Simulation summary

When a sheet of Pt₄S₄TeSe₃ is calculated with optB88-vdW (remark: doubtful: the cell and its end members may not have kept one structure), the enthalpy of mixing from the two-dimensional end members PtSSe and PtSTe of the same structure type is -1.963 meV atom⁻¹. When a sheet of Pt₃S₃TeSe₂ is calculated with LDA+SOC (remark: doubtful: it includes the strain energy of another functional's geometry), the enthalpy of mixing from the two-dimensional end members PtSSe and PtSTe of the same structure type is -1.381 meV atom⁻¹. We ran DFT-PBE on a sheet of Pt₃S₃Te₂Se (remark: doubtful: the cell and its end members may not have kept one structure) and found that its enthalpy of mixing from the two-dimensional end members PtSSe and PtSTe of the same structure type is -0.953 meV atom⁻¹.